{"compound": "zinc blende InP", "space_group": "F-43m, cubic", "system": "(V_In–V_P) defect complex, charge +1, spin 1/2, about Cs symmetry, nucleus: P with 4 In at 2.55 to 2.57 Å, 4.07 Å from the atom with the most spin", "method": "DD-PBE0 on HSE06 geometries", "remark": "the isotropic part lacks core polarization", "A_iso(³¹P) [MHz]": 22.4, "axial hyperfine parameter b of phosphorus-31 (with A∥ = a + 2b) [MHz]": 16.5}
{"compound": "cubic GaP", "system": "(V_Ga–V_P) defect complex, charge +1, spin 1/2, about Cs symmetry, nucleus: P with 4 Ga at 2.36 to 2.38 Å, 3.86 Å from the atom with the most spin, mean of 2 alike", "method": "r2SCAN on HSE06 geometries", "remark": "the isotropic part lacks core polarization", "A_iso(³¹P) [MHz]": 40.6, "axial hyperfine parameter b of phosphorus-31 (with A∥ = a + 2b) [MHz]": 17.9}
{"compound": "β-Si3N4", "system": "(O_N–P_Si) defect complex, charge -1, spin 1/2, on the N site with 3 Si at a mean 1.73 Å, about C1 symmetry, nucleus: P with 2 N at 1.74 to 1.76 Å, part of the defect and with the most spin", "method": "r2SCAN on HSE06 geometries", "remark": "this charge is never the stable one; the isotropic part lacks core polarization", "A_iso(³¹P) [MHz]": 441, "axial hyperfine parameter b of phosphorus-31 (with A∥ = a + 2b) [MHz]": 258}
{"compound": "4H-SiC", "space_group": "P63mc", "system": "F on C's site next to P on Si's site, 4H polytype, charge +1, spin 1/2, on the hexagonal site of Si and the quasi-cubic site of C, about C1 symmetry, nucleus: P with 3 C at 1.84 to 1.87 Å, part of the defect, 3.23 Å from the atom with the most spin", "method": "DFT-HSE06", "remark": "the isotropic part lacks core polarization", "A_iso(³¹P) [MHz]": 583, "axial hyperfine parameter b of phosphorus-31 (with A∥ = a + 2b) [MHz]": 31.4}
{"compound": "α-quartz SiO2", "system": "(P_Si–F_i) defect complex, charge +1, spin 1/2, about C1 symmetry, nucleus: P with 4 O at 1.51 to 1.53 Å, part of the defect, 6.15 Å from the atom with the most spin", "method": "PBEsol on HSE06 geometries", "remark": "HSE06, which gave the structure, may spread the hole too far; the isotropic part lacks core polarization; in a test radical the isotropic part was over 25% off the all-electron value", "A_iso(³¹P) [MHz]": -0.23, "axial hyperfine parameter b of phosphorus-31 (with A∥ = a + 2b) [MHz]": 0.18}
{"compound": "corundum (Al2O3)", "system": "point defect P_O, charge 0, spin 1/2, about C2 symmetry, nucleus: P with 4 Al at 2.12 to 2.24 Å, part of the defect and with the most spin", "method": "r2SCAN on HSE06 geometries", "remark": "the isotropic part lacks core polarization", "A_iso(³¹P) [MHz]": 178, "axial hyperfine parameter b of phosphorus-31 (with A∥ = a + 2b) [MHz]": 267}
{"compound": "HfSiO4", "space_group": "I41/amd", "system": "P on Si's site, charge 0, spin 1/2, about C2 symmetry, nucleus: P with 4 O at 1.60 to 1.68 Å, part of the defect and with the most spin", "method": "PBEsol on HSE06 geometries", "remark": "this charge is never the stable one; the isotropic part lacks core polarization; in a test radical the isotropic part was over 25% off the all-electron value", "A_iso(³¹P) [MHz]": 2757, "axial hyperfine parameter b of phosphorus-31 (with A∥ = a + 2b) [MHz]": 111}
{"compound": "beta-Ga2O3", "space_group": "C2/m", "system": "P on O's site, charge +2, spin 1/2, on the O site with 3 Ga at a mean 1.91 Å, about C1 symmetry, nucleus: P with 1 O at 1.64 Å and 2 Ga at 2.24 to 2.38 Å, part of the defect and with the most spin", "method": "DFT-HSE06", "remark": "this charge is never the stable one; the isotropic part lacks core polarization", "A_iso(³¹P) [MHz]": 177, "axial hyperfine parameter b of phosphorus-31 (with A∥ = a + 2b) [MHz]": 245}
{"compound": "wurtzite GaN", "system": "point defect P_N, charge +1, spin 1/2, about C1 symmetry, nucleus: P with 4 Ga at 2.23 to 2.29 Å, part of the defect and with the most spin", "method": "DD-PBE0 on HSE06 geometries", "remark": "the isotropic part lacks core polarization", "A_iso(³¹P) [MHz]": 24.5, "axial hyperfine parameter b of phosphorus-31 (with A∥ = a + 2b) [MHz]": 135}
{"compound": "monoclinic HfO2", "system": "point defect P_O, charge 0, spin 1/2, on the O site with 3 Hf at a mean 2.08 Å, about C1 symmetry, nucleus: P with 4 Hf at 2.42 to 2.78 Å and 3 O at 2.59 to 2.76 Å, part of the defect and with the most spin", "method": "DFT-HSE06", "remark": "this charge is never the stable one; the isotropic part lacks core polarization", "A_iso(³¹P) [MHz]": 128, "axial hyperfine parameter b of phosphorus-31 (with A∥ = a + 2b) [MHz]": 241}
{"compound": "Si2N2O", "space_group": "Cmc21", "system": "P on Si's site next to interstitial H, charge -1, spin 1/2, about C1 symmetry, nucleus: P with 1 O at 1.63 Å and 1 N at 1.76 Å, part of the defect and with the most spin", "method": "r2SCAN on HSE06 geometries", "remark": "this charge is never the stable one; the isotropic part lacks core polarization", "A_iso(³¹P) [MHz]": 401, "axial hyperfine parameter b of phosphorus-31 (with A∥ = a + 2b) [MHz]": 307}
{"compound": "wurtzite AlN", "system": "point defect P_Al, charge -1, spin 1/2, about Cs symmetry, nucleus: P with 2 N at 1.77 Å, part of the defect and with the most spin", "method": "DFT-HSE06", "remark": "this charge is never the stable one; the isotropic part lacks core polarization", "A_iso(³¹P) [MHz]": 492, "axial hyperfine parameter b of phosphorus-31 (with A∥ = a + 2b) [MHz]": 225}
{"compound": "zinc blende SiGe", "system": "(P_Si–V_Si) defect complex, an ordered alloy, charge 0, spin 1/2, about C1 symmetry, nucleus: P with 4 Ge at 2.38 to 2.44 Å, part of the defect, 4.58 Å from the atom with the most spin", "method": "r2SCAN on HSE06 geometries", "remark": "the ground state is unsure; the isotropic part lacks core polarization", "A_iso(³¹P) [MHz]": 8.28, "axial hyperfine parameter b of phosphorus-31 (with A∥ = a + 2b) [MHz]": 1.11}
{"compound": "wurtzite ZnO", "space_group": "P63mc", "system": "P on O's site, charge 0, spin 1/2, about C1 symmetry, nucleus: P with 4 Zn at 2.26 to 2.29 Å, part of the defect and with the most spin", "method": "PBEsol on HSE06 geometries", "remark": "the isotropic part lacks core polarization; in a test radical the isotropic part was over 25% off the all-electron value", "A_iso(³¹P) [MHz]": 73.1, "axial hyperfine parameter b of phosphorus-31 (with A∥ = a + 2b) [MHz]": 173}